Simulation summary

formula  system  method  remark  result
bare Si(001) slab with the (2×1) reconstruction  band of the antisymmetric Si-H stretch of SiH2 bonded to two Si (one mode per cell) at the reacting site after the step SiH2(g) → SiH2* (at the two atoms of one dimer (bare Si and bare Si)), A_cell = 2.4 nm²  GGA-PBEsol  not checked against measurements; the product may have lower forms; rough, from few k-points  IIR per cell (in-plane, x + y) 79 km/mol
alpha-cristobalite SiO₂ (101) surface carrying 4.9 × 10¹⁴ NH₂/cm²  band of the antisymmetric N-H stretch of hydrogen-bonded NH2 bonded to Si (one mode per cell) at the reacting site after the step N-H* + Hf(NEtMe)4 → N-Hf(NEtMe)3* + HNEtMe, A_cell = 1.6 nm²  r²SCAN+rVV10  not checked against measurements; one of several forms of this termination; the product may have lower forms  infrared intensity I⊥ (per cell, field perpendicular to the surface plane) 33 km/mol
aminated monoclinic HfO2(001), with 3.8 bridging NH2 and 3.8 bridging OH per nm²  band of the twist of NH2 bonded to two Hf (mixed with the wag of NH2 bonded to two Hf; 4 modes per cell), A_cell = 1.1 nm²  GGA-PBEsol  not checked against measurements  infrared intensity I⊥ (per cell, field perpendicular to the surface plane) 4.6 km/mol
Si₃N₄(0001) (β phase, clean surface)  band of the antisymmetric deformation of CH3 bonded to C (mixed with the antisymmetric deformation of CH3 bonded to N; scissor of CH2 bonded to C and N; 10 modes per cell) at the reacting site after the step Hf(NEtMe)4 → Hf(NEtMe)3* + NEtMe*, A_cell = 1.5 nm²  GGA-PBEsol  not checked against measurements; the product may have lower forms  infrared intensity I⊥ (per cell, field perpendicular to the surface plane) 33 km/mol
Si0.5Ge0.5(100), with OH on each dimer's Si and H on its Ge, on alternate sides of the row  band of the bend of GeH bonded to Ge and two Si (4 modes per cell), A_cell = 1.2 nm²  r²SCAN+rVV10  not checked against measurements; this method's intensities are noisy on Si and Ge, and weak ones by twofold or more; one random arrangement of the alloy  infrared intensity I⊥ (per cell, field perpendicular to the surface plane) 3.2 km/mol
otherwise H-terminated Ge(110)  band of the Ge-S stretch of SH bonded to Ge (one mode per cell) at the reacting site after the step H2S(g) → SH* + H* (at two bonded surface atoms (bare Ge and bare Ge)), A_cell = 1.4 nm²  rev-vdW-DF2  not checked against measurements; the product may have lower forms  infrared intensity I⊥ (per cell, field perpendicular to the surface plane) 5.6 km/mol
hydroxylated (0001) surface of α-Al₂O₃ at a bridging OH coverage of 15.3 nm⁻²  band of the O-H stretch of weakly hydrogen-bonded OH bonded to two Al (the higher in wavenumber of 2 such; one mode per cell) at the reacting site after the step O-H* + SiMe2(NMe2)2 → O-SiMe2(NMe2)* + HNMe2, A_cell = 1.4 nm²  r²SCAN+rVV10  not checked against measurements; the product may have lower forms  infrared intensity I⊥ (per cell, field perpendicular to the surface plane) 38 km/mol